formula, space group, case, functional, electron work function [eV]
ZrNbNiP, P21/m, "(010) surface, 5.3 Å film", HISS, 3.54